monoclinic HfO10Se2TiZr2 [Cm] was studied in r²SCAN+D3(BJ) (remark: doubtful), where its CBM effective mass equals 4.44 m0.